First-principles data

Fe3Si (Fm-3m), -3% uniaxial strain along [111] / HSE06 / calculated bandgap 0.00 eV [experiment: unstrained Fe3Si (Fm-3m): band gap 0 eV (metallic, no gap)]
Hf$_{5}$S$_{6}$Te$_{4}$ (P3m1), +0.75% biaxial strain in the (0001) plane / HSE06+D3(BJ) / calculated bandgap 0.24 eV
PbZn$_{6}$Te$_{7}$ (R3m) / WC / calculated bandgap 0.53 eV
In$_{4}$Se$_{3}$ (Pnnm), +3.6% shear strain between [010] and [001] / HSE06 / calculated bandgap 0.74 eV [experiment: unstrained In4Se3 (Pnnm): band gap 0.65 eV (approximate)]
Cs$_{2}$KCoC$_{6}$N$_{6}$ (Fm-3m) / PBEsol+DMFT / calculated bandgap 4.55 eV
Mn$_{3}$Co$_{3}$Ni$_{2}$ (Immm), +3% biaxial strain in the (100) plane / r2SCAN / calculated bandgap 0.00 eV
Mg2Pb2SbPAs2 (P1) / r2SCAN (remark: doubtful: the gap is so narrow that the bands may be crossed or inverted) / calculated bandgap 0.13 eV
Hf$_{2}$NbAl (Cmcm), -3% uniaxial strain along [001] / PBEsol / calculated bandgap 0.00 eV
Pt7Ge2Si2 (P3m1), on the lattice of Ir7Ge2Si2 / r²SCAN+rVV10 / calculated bandgap 0.00 eV
SnGeBi$_{4}$Te$_{8}$ (Cm), +3% uniaxial strain along [010] / HSE06@PBE (remark: doubtful: the k-points may have missed a band edge, or a crossing of bands) / calculated bandgap 0.29 eV
Li$_{2}$InNiF$_{8}$ (Cmmm) / HSE12 / calculated bandgap 4.05 eV
BaNbO$_{3}$ (P6$_{3}$/mmc) / PBEsol / calculated bandgap 0.00 eV
NiAg$_{6}$ (I4/mmm) / r2SCAN / calculated bandgap 0.00 eV
SnSi$_{6}$C$_{7}$ (Imm2) / AM05 / calculated bandgap 0.70 eV
TaNi$_{6}$Sb (P4/mmm) / HSE06 / calculated bandgap 0.00 eV
In$_{3}$Sn (P6$_{3}$/mmc) / LDA (VWN) / calculated bandgap 0.00 eV [experiment: In3Sn (I4/mmm): band gap 0 eV (a metal, no gap)]
Pt$_{5}$Cu (P-62m), +5.4% shear strain between [0001] and [1-100] / HSE06 / calculated bandgap 0.00 eV
CaMgP2Te3Se3 (P1) / r²SCAN+D3(BJ) / calculated bandgap 1.74 eV
Mg4CdS4Te (I4/m) / HSE06 / calculated bandgap 1.90 eV
Na$_{2}$ScSbTe$_{4}$ (P2/m) / HSE06 / calculated bandgap 1.44 eV
Y$_{3}$Pt$_{3}$Sn (Cmcm) / HSE06 / calculated bandgap 0.00 eV
Hg$_{3}$SSe$_{2}$ (P3m1), +2% uniaxial strain along [0001], other dimensions held / HSE06 / calculated bandgap 0.00 eV
BaHSeI (P63mc), on the lattice of BaHSI / PBEsol+D3(BJ) / calculated bandgap 3.22 eV
Ag$_{5}$SbO$_{4}$Se (P4/nmm) / HSE06 / calculated bandgap 0.80 eV
HgCd$_{4}$Se$_{5}$ (I-4) / r²SCAN-L / calculated bandgap 0.50 eV
C$_{4}$H$_{10}$N$_{2}$S$_{4}$ (P2$_{1}$/c), +3% shear strain between [010] and [001] / LDA / calculated bandgap 0.34 eV
PbSrSn$_{2}$O$_{6}$ (P4/mmm), at 6 GPa / PBEsol0 / calculated bandgap 4.20 eV
HfSn$_{2}$TiS$_{8}$ (C2/m), +2.4% biaxial strain in the (001) plane / HSE06 / calculated bandgap 0.79 eV
NbHfB$_{2}$ (Amm2) / SCAN / calculated bandgap 0.00 eV
Ge4SeTe3 (Cm) / B1WC / calculated bandgap 0.84 eV
Zr3Ta5N8 (Amm2) / HSE06 / calculated bandgap 0.00 eV
rutile SnO$_{2}$ / HSE06 (remark: doubtful: two programs disagree under PBEsol) / calculated bandgap 2.90 eV [experiment: band gap 3.64 eV]